Simulation summary

| Formula | Symmetry | experiment | Theory | Result |
|---|---|---|---|---|
| Na₃PO₂S₂ | Pca2₁, #29 | - | r2SCAN+rVV10 | density 2.32 g cm⁻³; atomisation energy per atom 4.10 eV/atom |
| Nb₄C₃ | Pm3̄m, #221 | - | r2SCAN+rVV10 | density 7.73 g cm⁻³; energy relative to competing phases 177 meV per atom; atomisation energy per atom 7.69 eV/atom; DOS at E_F 0.60 per eV per atom |
| Zn₄PtMg₃Sr₂ | P4mm, #99 | - | DFT-PBEsol | density 5.34 g cm⁻³; DOS at E_F 0.60 per eV per atom |
| delafossite AlCuO₂ | R3̄m, #166 | density 5.104 g/cm³ (rhombohedral, X-ray) | vdW-DF-cx | density 5.09 g cm⁻³; energy relative to competing phases -31 meV per atom |
| W₂CuK₃O₈ | P1̄, #2 | - | DFT-r2SCAN | density 4.65 g cm⁻³; energy relative to competing phases 74 meV per atom; atomisation energy per atom 5.32 eV/atom |
| NbC | P63/mmc | NbC (Fm-3m): density 7.78 g/cm³ (theoretical density); NbC (NaCl type, Fm-3m): cohesive energy 8.31 eV per atom | DFT-r2SCAN | density 7.77 g cm⁻³; atomisation energy per atom 7.65 eV/atom; DOS at E_F 0.24 per eV per atom |
| Zn2SiO4 | I-42m | Zn2SiO4 (willemite, R-3): density 4 g/cm³ (specific gravity of mineral) | DFT-r2SCAN | density 4.31 g cm⁻³; energy relative to competing phases 30 meV per atom; atomisation energy per atom 4.94 eV/atom |
| LiSr2NCl2 | P-3m1 | - | DFT-r2SCAN | density 3.49 g cm⁻³; energy relative to competing phases 9 meV per atom; atomisation energy per atom 3.89 eV/atom |
| Ga₂PtSe₄ | P2/m, #10 | - | r2SCAN+rVV10 | density 6.55 g cm⁻³; atomisation energy per atom 3.66 eV/atom; DOS at E_F 0.139 per eV per atom |
| GaKAsH | P3m1, #156 | - | DFT-r2SCAN | density 3.62 g cm⁻³; energy relative to competing phases -37 meV per atom; atomisation energy per atom 2.73 eV/atom |
| Al₃Ag₂La | P6/mmm, #191 | - | DFT-PBE | density 5.97 g cm⁻³; energy relative to competing phases -15 meV per atom; atomisation energy per atom 3.65 eV/atom; DOS at E_F 0.33 per eV per atom |
| rhombohedral GeSe | - | GeSe (Pnma): density 5.6 g/cm³ | rev-vdW-DF2 | density 5.44 g cm⁻³; energy relative to competing phases -98 meV per atom |